Task: estimate the r2SCAN+rVV10 result for tetragonal AgIn2AsS2 (I-4m2).
Answer: root-mean-square displacement of silver along the c axis at 298 K 0.193 Å, root mean square atomic displacement (Ag, ⊥ c, 298 K) 0.197 Å, root-mean-square displacement of indium along the c axis at 298 K 0.125 Å, root mean square atomic displacement (In, ⊥ c, 298 K) 0.116 Å, root-mean-square displacement of arsenic along the c axis at 298 K 0.115 Å and root mean square atomic displacement (As, ⊥ c, 298 K) 0.109 Å